First-principles data

## V2Mn [P-3m1], (0001) surface, 5.2 Å film
SevenNet-l3i5 (machine-learned potential) results
surface energy γ: 3.10 J/m²

## ordered Ga0.4Al0.6Sb [Cm], (11-20) slab, d_slab = 6.5 Å
PET-MAD-S 1.6 (machine-learned potential) results
surface energy γ: 0.64 J/m²

## MnP-type PdSi [Pnma], (010) surface, 5.2 Å film
DFT-PBE results
surface energy γ: 1.23 J/m²

## rutile SnO2, (1 0 0) slab, d_slab = 7.2 Å
DFT-PBE results
surface energy γ: 1.08 J/m²